Q: What does TASK on r²SCAN geometries give for Zr-substituted ZnO (P63mc, Zn-site dopant fraction 6.25%, dopant concentration 2.6×10²¹ cm⁻³) (periodically repeated neutral dopants, lattice constants fixed at the undoped r2SCAN values, no SOC) (remark: not checked against measurements)?
A: The Fermi-surface band velocity as a fraction of the undoped band's, corrected for folding by the dopant superlattice is 0.94, the spectral weight of the band crossing E_F after unfolding is 84 %, the Zr band character at E_F is 6.8 % and the contribution of the replaced host atom to the band at the Fermi surface before doping is 2.6 %.

Task: estimate the HSE06 on r²SCAN geometries result for Ge (Fd-3m) with Ga on 3.12% of the Ge sites (1.4×10²¹ cm⁻³) (periodic array of neutral dopants, at the undoped r2SCAN lattice, no spin-orbit coupling, conduction band edge taken at L) (remark: not checked against measurements).
Answer: Fermi-surface band velocity as a fraction of the undoped band's, corrected for folding by the dopant superlattice 1.01, spectral weight of the band crossing E_F after unfolding 93 %, Ga band character at E_F 5.1 % and contribution of the replaced host atom to the band at the Fermi surface before doping 3.1 %

Q: What does LAK on r²SCAN geometries give for crystalline silicon (Fd-3m) with 2.3×10²⁰ cm⁻³ of antimony impurities occupying 0.463% of the lattice sites (periodically repeated neutral dopants, lattice constants fixed at the undoped r2SCAN values, no SOC) (remark: not checked against measurements)?
A: The Fermi-surface band velocity as a fraction of the undoped band's, corrected for folding by the dopant superlattice is 0.97, the spectral weight of the band crossing E_F after unfolding is 97 %, the Sb band character at E_F is 2.9 % and the contribution of the replaced host atom to the band at the Fermi surface before doping is 0.5 %.

Q: What does TASK on r²SCAN geometries give for InAs (F-43m) with Si on 3.12% of the In sites (5.6×10²⁰ cm⁻³) (periodic array of neutral dopants, at the undoped r2SCAN+rVV10 lattice, no spin-orbit coupling) (remark: not checked against measurements)?
A: The Fermi-surface band velocity as a fraction of the undoped band's, corrected for folding by the dopant superlattice is 0.96, the spectral weight of the band crossing E_F after unfolding is 84 %, the Si band character at E_F is 2.9 % and the contribution of the replaced host atom to the band at the Fermi surface before doping is 1.8 %.

Task: estimate the DFT (r2SCAN) result for tetragonal SnO2 (P42/mnm) with 4.17% of the Sn atoms replaced by Mo (1.1×10²¹ cm⁻³) (periodically repeated neutral dopants, lattice constants fixed at the undoped r2SCAN values, no SOC) (remark: not checked against measurements; dopant states pin the Fermi level, so the carrier count is an estimate).
Answer: doped-to-undoped conduction band velocity ratio at the filling level for one electron per dopant, corrected for supercell band folding 0.94, unfolded conduction-band spectral weight at the Fermi level expected for one electron per dopant 96 %, Mo contribution to the conduction band at the energy reached by filling it with one electron per dopant 0.6 % and projected weight of the undoped conduction band on the atom to be replaced, at the level one electron per dopant would reach 2.2 %

Q: What does HSE06 on r²SCAN geometries give for Ge (Fd-3m) with C on 3.12% of the Ge sites (1.4×10²¹ cm⁻³) (periodic array of neutral dopants, at the undoped r2SCAN lattice, no spin-orbit coupling, conduction band edge taken at L) (remark: not checked against measurements)?
A: The doped-to-undoped conduction band velocity ratio at the filling level for one electron per dopant, corrected for supercell band folding is 0.94, the unfolded conduction-band spectral weight at the Fermi level expected for one electron per dopant is 80 %, the C contribution to the conduction band at the energy reached by filling it with one electron per dopant is 5.0 % and the projected weight of the undoped conduction band on the atom to be replaced, at the level one electron per dopant would reach is 3.1 %.

Task: estimate the LAK on r²SCAN geometries result for Bi-doped SnO2 (P42/mnm, 2.08% of Sn sites substituted, 5.7×10²⁰ cm⁻³) (periodically repeated neutral dopants, lattice constants fixed at the undoped r2SCAN values, no SOC) (remark: not checked against measurements).
Answer: doped-to-undoped conduction band velocity ratio at the filling level for one electron per dopant, corrected for supercell band folding 0.92, unfolded conduction-band spectral weight at the Fermi level expected for one electron per dopant 80 %, Bi contribution to the conduction band at the energy reached by filling it with one electron per dopant 2.9 % and projected weight of the undoped conduction band on the atom to be replaced, at the level one electron per dopant would reach 1.2 %

Task: estimate the HSE06 on r²SCAN geometries result for titanium-doped R3m InGaZnO4 with a dopant concentration of 3.1×10²¹ cm⁻³ (25% of the indium sites) (ordered uncharged dopants in a crystal with separate gallium and zinc layers, r2SCAN-optimized lattice of the undoped material, spin-orbit effects ignored) (remark: not checked against measurements).
Answer: doped-to-undoped conduction band velocity ratio at the filling level for one electron per dopant, corrected for supercell band folding 0.91, unfolded conduction-band spectral weight at the Fermi level expected for one electron per dopant 88 %, Ti contribution to the conduction band at the energy reached by filling it with one electron per dopant 5.3 % and projected weight of the undoped conduction band on the atom to be replaced, at the level one electron per dopant would reach 5.7 %

Q: What does DFT (r2SCAN) give for Si3Ge (P-4m2) with B on 6.25% of the Ge sites (7.5×10²⁰ cm⁻³) (ordered alloy, periodic array of neutral dopants, at the undoped r2SCAN lattice, no spin-orbit coupling) (remark: not checked against measurements)?
A: The Fermi-surface band velocity as a fraction of the undoped band's, corrected for folding by the dopant superlattice is 0.99, the spectral weight of the band crossing E_F after unfolding is 98 %, the B band character at E_F is 1.9 % and the contribution of the replaced host atom to the band at the Fermi surface before doping is 2.1 %.

Q: What does DFT (r2SCAN) give for heavily doped InP (F-43m) with 1.56% substitution of P by Si ([Si] = 3.1×10²⁰ cm⁻³) (ordered doping with neutral centers, lattice parameters constrained to undoped r2SCAN+rVV10 values, excluding spin-orbit coupling) (remark: not checked against measurements)?
A: The Fermi-surface band velocity as a fraction of the undoped band's, corrected for folding by the dopant superlattice is 0.90, the spectral weight of the band crossing E_F after unfolding is 75 %, the Si band character at E_F is 6.3 % and the contribution of the replaced host atom to the band at the Fermi surface before doping is 1.2 %.

Task: estimate the DFT (r2SCAN) result for In2O3 (cubic, Ia-3) with a substitutional Ga content of 4.8×10²⁰/cm³ (1.56% of In lattice sites) (ordered neutral dopants, site CN = 6 (O neighbors), undoped-host lattice (r2SCAN), site sym. -3, w/o SOC) (remark: not checked against measurements; another form is close in energy, and other methods may prefer it).
Answer: doped-to-undoped conduction band velocity ratio at the filling level for one electron per dopant, corrected for supercell band folding 1, unfolded conduction-band spectral weight at the Fermi level expected for one electron per dopant 100 %, Ga contribution to the conduction band at the energy reached by filling it with one electron per dopant 0.7 % and projected weight of the undoped conduction band on the atom to be replaced, at the level one electron per dopant would reach 0.9 %

Task: estimate the DFT (r2SCAN) result for 3C-SiC:Sn (F-43m, 0.926% of Si sites, [Sn] = 4.5×10²⁰ cm⁻³) (periodically repeated neutral dopants, lattice constants fixed at the undoped r2SCAN values, no SOC) (remark: not checked against measurements).
Answer: doped-to-undoped conduction band velocity ratio at the filling level for one electron per dopant, corrected for supercell band folding 1, unfolded conduction-band spectral weight at the Fermi level expected for one electron per dopant 99 %, Sn contribution to the conduction band at the energy reached by filling it with one electron per dopant 1.1 % and projected weight of the undoped conduction band on the atom to be replaced, at the level one electron per dopant would reach 0.6 %

Q: What does TASK on r²SCAN+rVV10 geometries give for Nb-doped 2H-WS2 (P63/mmc) with 2% of W sites substituted (3.7×10²⁰ cm⁻³) (bulk layered material, ordered neutral dopants, lattice constants fixed at pristine r2SCAN+rVV10 values, SOC neglected) (remark: not checked against measurements)?
A: The Fermi-surface band velocity as a fraction of the undoped band's, corrected for folding by the dopant superlattice is 0.99, the spectral weight of the band crossing E_F after unfolding is 88 %, the Nb band character at E_F is 4.2 % and the contribution of the replaced host atom to the band at the Fermi surface before doping is 1.3 %.

Task: estimate the DFT (r2SCAN) result for Al-substituted ZnO (P63mc, Zn-site dopant fraction 2.78%, dopant concentration 1.2×10²¹ cm⁻³) (periodically repeated neutral dopants, lattice constants fixed at the undoped r2SCAN values, no SOC) (remark: not checked against measurements).
Answer: Fermi-surface band velocity as a fraction of the undoped band's, corrected for folding by the dopant superlattice 1, spectral weight of the band crossing E_F after unfolding 99 %, Al band character at E_F 0.6 % and contribution of the replaced host atom to the band at the Fermi surface before doping 1.2 %

Q: What does r²SCAN on r²SCAN+rVV10 geometries give for As-doped 2H-MoTe2 (P63/mmc) with 2.08% of Te sites substituted (5.4×10²⁰ cm⁻³) (bulk layered material, ordered neutral dopants, lattice constants fixed at pristine r2SCAN+rVV10 values, SOC neglected) (remark: not checked against measurements; the mass is rough, as the band is strongly mixed)?
A: The Fermi-surface band velocity as a fraction of the undoped band's, corrected for folding by the dopant superlattice is 1.21.

Task: estimate the HSE06 on r²SCAN geometries result for heavily boron-doped SiGe (F-43m, 1.5×10²¹ dopant atoms/cm³ on 6.25% of the silicon sites) (chemically ordered alloy, periodic neutral impurities, r2SCAN lattice of the undoped host, spin-orbit coupling neglected) (remark: not checked against measurements).
Answer: Fermi-surface band velocity as a fraction of the undoped band's, corrected for folding by the dopant superlattice 1, spectral weight of the band crossing E_F after unfolding 99 %, B band character at E_F 3.3 % and contribution of the replaced host atom to the band at the Fermi surface before doping 2.5 %

Task: estimate the TASK on r²SCAN geometries result for antimony-doped R3m InGaZnO4 with a dopant concentration of 3.1×10²¹ cm⁻³ (25% of the zinc sites) (layered Ga/Zn ordering, periodically repeated neutral impurities of C_s symmetry, r2SCAN lattice of the pure host crystal, spin-orbit coupling not included) (remark: not checked against measurements; its carriers are neither clearly free nor bound).
Answer: doped-to-undoped conduction band velocity ratio at the filling level for one electron per dopant, corrected for supercell band folding 0.80, unfolded conduction-band spectral weight at the Fermi level expected for one electron per dopant 61 %, Sb contribution to the conduction band at the energy reached by filling it with one electron per dopant 15 % and projected weight of the undoped conduction band on the atom to be replaced, at the level one electron per dopant would reach 1.9 %

Q: What does DFT (r2SCAN) give for lutetium-doped R3m InGaZnO4 with a dopant concentration of 1.4×10²¹ cm⁻³ (11.1% of the indium sites) (ordered uncharged dopants in a crystal with separate gallium and zinc layers, r2SCAN-optimized lattice of the undoped material, spin-orbit effects ignored) (remark: not checked against measurements)?
A: The doped-to-undoped conduction band velocity ratio at the filling level for one electron per dopant, corrected for supercell band folding is 0.99, the unfolded conduction-band spectral weight at the Fermi level expected for one electron per dopant is 97 %, the Lu contribution to the conduction band at the energy reached by filling it with one electron per dopant is 0.8 % and the projected weight of the undoped conduction band on the atom to be replaced, at the level one electron per dopant would reach is 3.0 %.

Task: estimate the DFT (r2SCAN) result for ZnO:Hf (P6_3mc, N_Hf = 5.9×10²⁰ cm⁻³, substitutional on 1.39% of the Zn sublattice) (periodically repeated neutral dopants, lattice constants fixed at the undoped r2SCAN values, no SOC) (remark: not checked against measurements).
Answer: Fermi-surface band velocity as a fraction of the undoped band's, corrected for folding by the dopant superlattice 1, spectral weight of the band crossing E_F after unfolding 98 %, Hf band character at E_F 0.6 % and contribution of the replaced host atom to the band at the Fermi surface before doping 0.6 %

Task: estimate the TASK on r²SCAN geometries result for InGaZnO4 (R3m) with Sb on 6.25% of the Zn sites (7.7×10²⁰ cm⁻³) (crystal with Ga and Zn in separate layers, periodic array of neutral dopants, at the undoped r2SCAN lattice, site symmetry m, no spin-orbit coupling) (remark: not checked against measurements).
Answer: Fermi-surface band velocity as a fraction of the undoped band's, corrected for folding by the dopant superlattice 0.90, spectral weight of the band crossing E_F after unfolding 91 %, Sb band character at E_F 1.7 % and contribution of the replaced host atom to the band at the Fermi surface before doping 0.5 %

Q: What does DFT (r2SCAN) give for zirconium-doped β-Ga2O3 (C2/m) at a doping level of 9.5×10²⁰ cm⁻³ (2.5% of the gallium sites) (periodically repeated neutral dopants, site with 6 O neighbors, r2SCAN lattice constants of the pristine host, no SOC) (remark: not checked against measurements)?
A: The Fermi-surface band velocity as a fraction of the undoped band's, corrected for folding by the dopant superlattice is 0.97, the spectral weight of the band crossing E_F after unfolding is 96 %, the Zr band character at E_F is 1.4 % and the contribution of the replaced host atom to the band at the Fermi surface before doping is 1.3 %.

Task: estimate the DFT (r2SCAN) result for antimony-doped Si3Ge (P-4m2) containing 7.5×10²⁰ cm⁻³ of substitutional Sb_Si (2.08% of that sublattice) (ordered alloy, periodic array of neutral dopants, site beside 2 Si and 2 Ge, at the undoped r2SCAN lattice, site symmetry mm2, no spin-orbit coupling) (remark: not checked against measurements; another form is close in energy, and other methods may prefer it).
Answer: Fermi-surface band velocity as a fraction of the undoped band's, corrected for folding by the dopant superlattice 1, spectral weight of the band crossing E_F after unfolding 98 %, Sb band character at E_F 4.8 % and contribution of the replaced host atom to the band at the Fermi surface before doping 1.5 %

Q: What does LAK on r²SCAN+rVV10 geometries give for P-doped 2H-WSe2 (P63/mmc) with 1.56% of Se sites substituted (5.0×10²⁰ cm⁻³) (bulk layered material, ordered neutral dopants, lattice constants fixed at pristine r2SCAN+rVV10 values, SOC neglected) (remark: not checked against measurements)?
A: The Fermi-surface band velocity as a fraction of the undoped band's, corrected for folding by the dopant superlattice is 0.93, the spectral weight of the band crossing E_F after unfolding is 74 %, the P band character at E_F is 5.7 % and the contribution of the replaced host atom to the band at the Fermi surface before doping is 0.4 %.

Q: What does DFT (r2SCAN) give for InAs (F-43m) with Te on 3.12% of the As sites (5.6×10²⁰ cm⁻³) (periodic array of neutral dopants, at the undoped r2SCAN+rVV10 lattice, no spin-orbit coupling) (remark: not checked against measurements)?
A: The Fermi-surface band velocity as a fraction of the undoped band's, corrected for folding by the dopant superlattice is 0.99, the spectral weight of the band crossing E_F after unfolding is 99 %, the Te band character at E_F is 1.6 % and the contribution of the replaced host atom to the band at the Fermi surface before doping is 1.1 %.

Q: What does LAK on r²SCAN geometries give for GaN (P63mc) with Ge on 2.08% of the Ga sites (9.2×10²⁰ cm⁻³) (periodic array of neutral dopants, at the undoped r2SCAN lattice, no spin-orbit coupling) (remark: not checked against measurements)?
A: The Fermi-surface band velocity as a fraction of the undoped band's, corrected for folding by the dopant superlattice is 1, the spectral weight of the band crossing E_F after unfolding is 97 %, the Ge band character at E_F is 2.2 % and the contribution of the replaced host atom to the band at the Fermi surface before doping is 0.8 %.

Q: What does DFT (r2SCAN) give for 4H-SiC:Ga (P63mc, [Ga] = 1.3×10²¹ cm⁻³, 2.78% of Si sites) (neutral dopant in a periodic supercell, hexagonal site with 4 C neighbors, undoped r2SCAN lattice parameters, 3m site symmetry, without SOC) (remark: not checked against measurements; another form is close in energy, and other methods may prefer it; the mass is rough, as the band is strongly mixed)?
A: The Fermi-surface band velocity as a fraction of the undoped band's, corrected for folding by the dopant superlattice is 0.93.

Q: What does DFT (r2SCAN) give for heavily doped SiGe (F-43m) with 0.926% substitution of Si by Sn ([Sn] = 2.2×10²⁰ cm⁻³) (chemically ordered alloy, periodic neutral impurities, r2SCAN lattice of the undoped host, spin-orbit coupling neglected) (remark: not checked against measurements)?
A: The doped-to-undoped conduction band velocity ratio at the filling level for one electron per dopant, corrected for supercell band folding is 1, the unfolded conduction-band spectral weight at the Fermi level expected for one electron per dopant is 99 %, the Sn contribution to the conduction band at the energy reached by filling it with one electron per dopant is 0.4 % and the projected weight of the undoped conduction band on the atom to be replaced, at the level one electron per dopant would reach is 0.4 %.

Q: What does TASK on r²SCAN geometries give for ZnO (P63mc) with In on 2.78% of the Zn sites (1.2×10²¹ cm⁻³) (periodic array of neutral dopants, at the undoped r2SCAN lattice, no spin-orbit coupling) (remark: not checked against measurements)?
A: The Fermi-surface band velocity as a fraction of the undoped band's, corrected for folding by the dopant superlattice is 0.98, the spectral weight of the band crossing E_F after unfolding is 90 %, the In band character at E_F is 9.2 % and the contribution of the replaced host atom to the band at the Fermi surface before doping is 1.2 %.

Q: What does DFT (r2SCAN) give for In2O3 (cubic, Ia-3) with a substitutional Ta content of 9.5×10²⁰/cm³ (3.12% of In lattice sites) (ordered neutral dopants, site CN = 6 (O neighbors), undoped-host lattice (r2SCAN), site sym. 2, w/o SOC) (remark: not checked against measurements; another form is close in energy, and other methods may prefer it)?
A: The Fermi-surface band velocity as a fraction of the undoped band's, corrected for folding by the dopant superlattice is 0.92, the spectral weight of the band crossing E_F after unfolding is 91 %, the Ta band character at E_F is 3.8 % and the contribution of the replaced host atom to the band at the Fermi surface before doping is 1.7 %.

Q: What does LAK on r²SCAN geometries give for GaN (P63mc) with Sn on 1.39% of the Ga sites (6.1×10²⁰ cm⁻³) (periodic array of neutral dopants, at the undoped r2SCAN lattice, no spin-orbit coupling) (remark: not checked against measurements)?
A: The Fermi-surface band velocity as a fraction of the undoped band's, corrected for folding by the dopant superlattice is 0.95, the spectral weight of the band crossing E_F after unfolding is 87 %, the Sn band character at E_F is 5.1 % and the contribution of the replaced host atom to the band at the Fermi surface before doping is 0.5 %.

Task: estimate the TASK on r²SCAN geometries result for heavily doped GaAs (F-43m) with 1.56% substitution of Ga by Mg ([Mg] = 3.4×10²⁰ cm⁻³) (periodically repeated neutral dopants, lattice constants fixed at the undoped r2SCAN values, no SOC) (remark: not checked against measurements).
Answer: Fermi-surface band velocity as a fraction of the undoped band's, corrected for folding by the dopant superlattice 0.96, spectral weight of the band crossing E_F after unfolding 96 %, Mg band character at E_F 0.3 % and contribution of the replaced host atom to the band at the Fermi surface before doping 0.4 %

Task: estimate the TASK on r²SCAN geometries result for crystalline germanium (Fd-3m) with 3.4×10²⁰ cm⁻³ of arsenic impurities occupying 0.781% of the lattice sites (periodic dopants in charge state q = 0, undoped lattice parameters from r2SCAN, w/o SOC, CB edge taken as E_c(L)) (remark: not checked against measurements).
Answer: Fermi-surface band velocity as a fraction of the undoped band's, corrected for folding by the dopant superlattice 1.03, spectral weight of the band crossing E_F after unfolding 95 %, As band character at E_F 5.1 % and contribution of the replaced host atom to the band at the Fermi surface before doping 0.8 %